First-principles data

- Fe2Co3Si in P-3m1: r²SCAN formation energy from the elements -0.3 eV per atom
- SiS2 in P4_2/nmc: r²SCAN total magnetic moment per atom 0.0 Bohr magnetons per atom
- Cu2Si3O7 in Cmc2_1: r2SCAN+U+rVV10 mass per unit volume 3.22 g/cc, formation energy ΔEcp relative to the most competing phases 73 meV/atom
- Na2MgSiTe4 in I-4: r2SCAN+rVV10 formation energy from the elements -0.7 eV per atom
- WPt2 in Immm, (013) surface: r²SCAN work function φ 5.3 eV
- YCrO3 in Pnma: r2SCAN+U mass per unit volume 5.73 g/cc, formation energy ΔEcp relative to the most competing phases -59 meV/atom [measured: density = 5780 kg/m³]
- RuBe2H6 in R-3: r2SCANh formation energy from the elements -0.2 eV per atom
- Mo3S3I in R-3: r²SCAN (remark: the magnetic order is undecided) largest atom-resolved magnetic moment 0.13 μ_B, saturation magnetization 0.06 T, unsigned degree of spin polarisation at EF 28 %, lowest energy among non-FM spin configurations, referenced to FM 0.0 meV per magnetic atom
- PdHf2Te4 in P-3m1: r2SCAN+rVV10 mass per unit volume 8.72 g/cc, formation energy ΔEcp relative to the most competing phases 105 meV/atom, cohesive energy 4.77 eV per atom, density of states at the Fermi level 0.23 per eV per atom
- RuSbAs(102) in P2_12_12_1: RPBE ΔE_ads of undissociated H2 at the RPBE level -0.36 eV
- Ti3Al6Ge(131) in Cmmm: GGA-PBEsol surface energy 1.6 J m-2
- MgWO4·H2O in C2/c: r²SCAN self-trapping energy of the electron polaron 1.22 eV, self-trapped electron level depth 2.77 eV, depth of the self-trapped electron level on W 2.77 eV
- MoB in I41/amd: r²SCAN total magnetic moment per atom 0.0 Bohr magnetons per atom
- CaHf2ZrN4 in P6_3/mmc: r²SCAN total magnetic moment per atom 0.0 Bohr magnetons per atom
- Hg4Zr11N10 in P-3m1: GGA-PBEsol total magnetic moment per atom 0.0 Bohr magnetons per atom
- Mg2SI2 in P-3c1: r2SCAN+rVV10 mass per unit volume 4.05 g/cc, formation energy ΔEcp relative to the most competing phases 70 meV/atom, cohesive energy 3.27 eV per atom
- CsBaSr2Ge4 in Pmmn: r²SCAN shear modulus μ 18 GPa, modulus of elasticity 44 GPa
- Hf6Ge7Se7 in P2/c: r2SCAN+rVV10 mass per unit volume 9.13 g/cc, formation energy ΔEcp relative to the most competing phases 87 meV/atom, cohesive energy 5.33 eV per atom, density of states at the Fermi level 0.23 per eV per atom
- La3AgSiSe7 in P6_3: r2SCAN+rVV10 mass per unit volume 5.95 g/cc, formation energy ΔEcp relative to the most competing phases -46 meV/atom, cohesive energy 4.98 eV per atom
- CsTl3Zn2B4O10 in P-1: r²SCAN formation energy from the elements -2.0 eV per atom
- ZnNiP2S6 in Cc: r2SCAN+rVV10 mass per unit volume 3.28 g/cc, formation energy ΔEcp relative to the most competing phases 4 meV/atom, cohesive energy 3.69 eV per atom
- CoNi(0001) in R-3m: r²SCAN surface energy 2.1 J m-2
- Mg25Al2O28 in C2/m: HSEsol mass per unit volume 3.68 g/cc, formation energy ΔEcp relative to the most competing phases 47 meV/atom
- orthorhombic In2Mo3O12, neutral O vacancy, under oxygen-rich conditions: HSE06 formation energy 4.4 eV